First-principles data

compound	symmetry	system	method	remark	result
amorphous ZrO2 film on amorphous Al2O3	-	O atom (bonded to 3 Zr at 2.04 to 2.09 Å; 2.3 Å from the defect's centre; 4.2 Å into the amorphous ZrO2 from the interface) at interstitial H (charge -1; 2.0 Å into the amorphous ZrO2 from the interface) in a stack	HSE06 ΔSCF	atoms' shifts narrowly missed their lab check; one small model of the interface	defect-induced shift in the O 1s binding energy of the same atom -0.25 eV
Si-site Cu substitution at the coincidence interface joining tetragonal WSi2(110) to Si-terminated 3C-SiC(111)	-	1 solute per 0.71 nm², 4:9 surface unit cell match, twist angle 0.2°, SiC strain -1.7% and -2.5%	RPBE	the same calculation in r2SCAN missed its lab check; an idealized interface, with no sites tried inside the SiC; includes a transfer of charge that parted faces wouldn't have	change in Griffith work of interfacial separation per solute atom (Rice-Wang, negative if embrittling), solute on the SiC fracture surface -0.01 eV
CaF2(111)	-	reaction Ca* + pyridine(g) → Ca(py)* (py = pyridine) at a top Ca atom (originally bonded to 7 F), 1.52 nm² cell	rev-vdW-DF2//r2SCAN+rVV10	not checked against measurements	reaction energy of the ligand uptake step -0.61 eV
amorphous Ga-Zn oxide (Ga:Zn = 1:1)	-	Zn atom (with a share of the trapped electrons; neighbours O at 2.00, 2.03 and 2.03 Å; nearest metal Ga at 2.36 Å; 2.88 Å from the defect) at interstitial H (charge -1; as a hydroxyl; nearest metals Ga at 2.5 Å, Ga at 2.6 Å, Zn at 2.6 Å, Zn at 2.9 Å and Zn at 3.4 Å)	HSE06 on r2SCAN geometries	such values missed their lab check; a learned potential made the glass; metals trap two of the electrons; includes a lasting rearrangement of the glass	⁶⁷Zn quadrupolar coupling constant C_Q -17.9 MHz; EFG asymmetry parameter η 0.21
amorphous In-Ga-O with In:Ga = 1:2	-	In atom (with a share of the trapped electrons; neighbours O at 2.05, 2.16, 2.40 and 2.50 Å; nearest metal In at 2.78 Å; 4.28 Å from the defect) at interstitial H (charge -1; as a hydroxyl; nearest metals Ga at 2.4 Å, Ga at 2.6 Å, In at 2.6 Å, Ga at 2.7 Å and In at 3.0 Å)	LAK ΔSCF on r2SCAN geometries	not checked against measurements; a learned potential made the glass; metals trap two of the electrons, and in HSE06 such forms are almost never as stable as charge +1; without the cell's charged background, about 0.2 eV higher per unit of positive charge	indium 3d core-level binding energy minus its mean value in the film without defects -0.68 eV
Ge-Ge bond oxidation by aqueous H2O2 in wet etching of germanium (modeled as a GeH2(GeH3)-GeH3 cluster)	-	single-step oxidation, etchant concentration 1 mol L⁻¹, no added explicit H2O	B3LYP-D4/C-PCM	this method missed its lab check; a closed shell was kept, though an open one is lower; B3LYP-D4 and ωB97M-V disagree, so the saddle may be misplaced; ωB97M-V's barriers for Ge and SiGe are far above those from measured etch rates	G(top) − G(bottom) at 25 °C for the two points that set the ωB97M-V barrier 143.2 kJ/mol
N_O point defect close to the interface of amorphous Al2O3 on amorphous InGaZn4O7	-	at a depth of 0.0 Å in amorphous Al2O3 from interface 1, with 2 Al and 2 Zn nearest neighbors	HSE	one site in one model; the glass itself may hold the carrier; a lower electronic state wasn't relaxed; includes a wider rearrangement of the stack; this method missed its lab check	thermodynamic transition level ε(+3/+2) relative to the valence band maximum of amorphous InGaZn4O7 0.66 eV; energy from the +3/+2 transition level up to the amorphous InGaZn4O7 CBM 1.82 eV; thermodynamic transition level ε(+3/+2) relative to the valence band maximum of amorphous Al2O3 0.51 eV; energy from the +3/+2 transition level up to the amorphous Al2O3 CBM 4.93 eV
transfer of the cyclo-C(CH2)CHCHCHCH ligand from the Ir adatom of Ir(cyclo-C(CH2)CHCHCHCH)* to the Ir(100) surface	-	-	r2SCAN+rVV10//rev-vdW-DF2	the same calculation in rev-vdW-DF2 missed its lab check; an adsorbate's ring lies on the surface, and has nearly left its metal	activation energy (Ea) relative to the adsorbed reactant state 1.49 eV
amorphous Ga-Zn oxide (Ga:Zn = 1:2)	-	O atom (bonded to 1 Ga and 3 Zn; 3.09 Å from the defect) at interstitial H (charge -1; as a hydroxyl; nearest metals Ga at 2.5 Å, Zn at 2.6 Å, Zn at 2.7 Å, Zn at 2.8 Å and Ga at 2.8 Å)	HSE06 on r2SCAN geometries	such values missed their lab check; a learned potential made the glass; metals trap two of the electrons, and in HSE06 such forms are almost never as stable as charge +1	¹⁷O C_Q -3.79 MHz
zircon-type ZrSiO4	-	(F_O–P_Si) defect complex, charge -1, spin 1/2, about C1 symmetry, nucleus: Zr with 1 F at 2.10 Å and 7 O at 2.17 to 2.33 Å, 3.47 Å from the atom with the most spin	r2SCAN on HSE06 geometries	hardly checked against measurements for such a metal; this charge is never the stable one; much of the isotropic part may be the PAW potential's error; the isotropic part is numerically unsure by about 3 MHz; the orbital term is left out, and may be large; the isotropic part lacks core polarization; in a test radical the isotropic part was over 25% off the all-electron value	⁹¹Zr isotropic hyperfine coupling constant 38.6 MHz
wurtzite GaN	P63mc	In on Ga's site next to interstitial Ga, charge +3, atom: In with 4 N at 2.09 to 2.19 Å, part of the defect	r²SCAN	-	ground-state Bader charge of In 1.57 e
α-cristobalite SiO2(101) with 4.9 single silanols per nm²	-	reaction Ge-O-H* + ZrCl4 → Ge-O-ZrCl3* + HCl (next cycle's ligand exchange; following O-H* + GeCl4 → O-GeCl3* + HCl and then O-GeCl3* + H2O → O-GeCl2(OH)* + HCl and then O-GeCl2(OH)* + H2O → O-GeCl(OH)2* + HCl and then O-GeCl(OH)2* + H2O → O-Ge(OH)3* + HCl; the grafted Ge is bonded to one O of the surface), 1.63 nm² cell	transition-state theory on HSE06-D3(BJ)//r2SCAN+rVV10	r2SCAN+rVV10 missed its lab check on barriers; a lower path may exist; the products lie above the transition state	log10(k/s⁻¹) from the adsorbed state at 100 °C 0.2; log10(k/s⁻¹) from the adsorbed state at 200 °C 2.8; log10(k/s⁻¹) from the adsorbed state at 300 °C 4.5; log10(k/s⁻¹) from the adsorbed state at 400 °C 5.7